rev-vdW-DF2 predicts that Ta(NH3)Cp(CO)3 adsorbed on N-terminated ε-TaN(10-11) (remark: some starts fell apart, so it may be short-lived) has a shortest adsorbate-to-substrate Ta–N bond distance of 2.11 Å, a d_min(Ta_ads-Ta_surf) of 2.82 Å, a shortest adsorbate-to-substrate C–Ta bond distance of 2.10 Å, a shortest adsorbate-to-substrate C–N bond distance of 1.43 Å, a shortest adsorbate-to-substrate O–Ta bond distance of 2.10 Å and a longest C–C bond in the adsorbed species of 1.59 Å.
optB88-vdW on rev-vdW-DF2 geometries predicts that an ordered monolayer of the carboxylic acid C9H18O2 (R-COOH → RCOO* + H*, R = octyl, H* on a surface anion) on clean TiO2 anatase (101) (remark: this kind of calculation missed its lab check) has a grafting density σ with minimum energy per molecule (σ = 2.58, 3.45 or 5.17) of 3.45 molecules/nm².
PBE0-D3(BJ)//ωB97X-D3(BJ) predicts that the product complex of the gas-phase abstraction MoF5 + SiCl3 → MoF4 + SiCl3F (triplet) (remark: not checked against measurements) has a H − H(separated reactants) at 298 K of -266.3 kJ mol⁻¹.
DD-PBE0 on HSE06 geometries gives Ru on Ga's site in wurtzite GaN [P63mc] (charge 0, spin 1/2, about Cs symmetry, nucleus: Ru with 4 N at 2.00 to 2.04 Å, part of the defect and with the most spin) (remark: transition-metal guests' couplings missed their lab check; the orbital term is left out, and may be large) an A_iso(¹⁰¹Ru) of 54.4 MHz and a dipolar hyperfine coupling T of ruthenium-101 (A∥ = a_iso + 2T) of 29.5 MHz.